Formula & Symmetry & Theory & Result \\
\hline
SnAlGa$_5$ & P4/mmm & r2SCAN & spectral width of the hyperbolic regime 0.00 eV; mean imaginary part of the interband dielectric function from 800 to 2500 nm 113 \\
Cr$_2$MgPbO$_8$ & P-3m1 & r2SCAN & computed direct band gap with SOC 2.43 eV \\